Simulation summary

| formula | space group | system | functional | remark | ionization energy [eV] | experiment |
|---|---|---|---|---|---|---|
| anti-CdCl2-type Cs<sub>2</sub>O | R-3m | (11-20) surface, d<sub>slab</sub> = 8.2 Å | DFT-PBEsol | - | 2.1 | - |
| MoSeTe | R3m | sheet, 2 layers | DFT (LDA) | doubtful | 4.3 | - |
| Y2O3 | R-3c | (0001) surface, 10.1 Å film | DFT (LDA) | - | 3.9 | - |
| Ga<sub>2</sub>O<sub>3</sub> | - | (100) film, with a thickness of about 12 Å | rSCAN | - | 7.4 | - |
| NaLiH4N2 | Fdd2 | (010) surface, 10.5 Å film | PBEsol+D3(BJ) | - | 4.0 | - |
| antifluorite Na2S | Fm-3m | (110) surface, 9.3 Å film | HSE06@PBE | - | 5.3 | - |
| CuInTe<sub>2</sub> | P-4m2 | sheet, 3 layers thick | PBEsol+D3(BJ) | - | 4.2 | - |
| MgSnAs2 | R3m | (11-20) surface, 8.6 Å film | DFT-r2SCAN | - | 5.4 | - |
| La<sub>2</sub>O<sub>2</sub>Se | P-3m1 | (11-20) surface, d<sub>slab</sub> = 8.1 Å | HSE06@PBE | - | 4.7 | - |
| ZrTiO4 | Pmn21 | (100) surface, 7.8 Å film | DFT-HSE06 | - | 8.4 | - |
| Pt<sub>4</sub>Tl<sub>2</sub>Bi<sub>3</sub>I<sub>3</sub> | Cm | sheet, 2 layers thick | r2SCAN+D3(BJ) | doubtful | 4.7 | - |
| MgCdS<sub>2</sub> | - | (11-20) film, around 8 Å thick, {110} surface in the parent cubic setting, substitutional Se on the outermost S sites | DFT-PBEsol | - | 6.0 | - |
| InAlP<sub>2</sub> | P-4m2 | (100) surface, d<sub>slab</sub> = 14.0 Å | DFT-PBEsol | - | 5.3 | - |
| In<sub>6</sub>TeSe<sub>2</sub>S<sub>3</sub> | Cm | sheet, number of layers: 1 | r2SCAN+D3(BJ) | doubtful | 6.4 | - |
| K<sub>2</sub>PtC<sub>2</sub> | P-3m1 | (11-20) surface, d<sub>slab</sub> = 7.6 Å | vdW-DF-C09 | - | 2.5 | - |
| low quartz (SiO<sub>2</sub>) | - | (0001) surface, d<sub>slab</sub> = 7.3 Å | r2SCAN+D4 | - | 8.8 | SiO2 (amorphous): ionisation energy = 9.4 eV |
| Ti2N2O | Cc | (010) surface, 7.7 Å film | DFT (LDA) | - | 6.6 | - |
| InGaPAs | R3m | (11-20) surface, d<sub>slab</sub> = 4.1 Å | DFT-HSE06 | - | 5.8 | - |
| NaCl-type BaS | - | (110) surface, d<sub>slab</sub> = 11.4 Å | DFT-PBEsol | - | 3.7 | BaS (cubic, Fm-3m): ionisation energy = 4.9 eV (298 K, photoelectric threshold) |
| GeBi2Te4 | R3m | sheet, 1 layer | rev-vdW-DF2 | doubtful | 4.8 | - |
| TiO<sub>2</sub>(B) | C2/m | (100) surface, d<sub>slab</sub> = 5.9 Å | LAK | - | 8.3 | TiO2 (phase not stated): ionisation energy = 7.3 eV |
| α-Sn | Fd-3m | (110) surface, 9.3 Å film, hydrogen-capped | DFT-PBEsol | - | 4.5 | - |
| InGaN<sub>2</sub> | - | (11-20) film, film thickness ~8 Å, plane indexed on the ordered lattice, Sc replacing the outermost In atoms | PW91 | - | 4.2 | - |
| Sn2Ge2SSe3 | Pm | sheet, 2 layers | rev-vdW-DF2 | doubtful | 3.6 | - |
| 3C-SiC | F-43m | (110) surface, 10.8 Å film, hydrogen-capped | DFT-PBE | - | 5.0 | - |
| α-SnS | Pnma | sheet, 1 layer | DFT-HSE06 | - | 5.0 | SnS (Pnma): ionisation energy = 4.71 eV (single crystal, 300 K, XPS) |
| B1 ScN | - | (110) surface, d<sub>slab</sub> = 6.4 Å | DFT-PBEsol | - | 3.6 | - |
| GaAlAs<sub>2</sub> | Cm | (010) surface, d<sub>slab</sub> = 6.0 Å | DFT-PBE | - | 5.1 | - |
| SrCaH4 | - | (010) film, about 14 Å thick (on the ordered crystal's own axes), with F for the outermost H | DFT-PBEsol | - | 3.8 | - |
| In<sub>5</sub>P<sub>2</sub>As<sub>3</sub> | R3m | (11-20) surface, d<sub>slab</sub> = 8.5 Å | DFT (LDA) | - | 5.2 | - |
| zinc blende CdSe | - | (110) surface, d<sub>slab</sub> = 11.0 Å | optB88-vdW | - | 5.9 | CdSe (phase not stated): ionisation energy = 6.62 eV (single crystal, (110) face, 1x1 surface) |
| Mg6SiGe2 | Immm | (001) surface, 20.2 Å film | HSE06@PBE | doubtful: the step to a band edge, which was taken from another method's bands, may not hold here | 4.2 | - |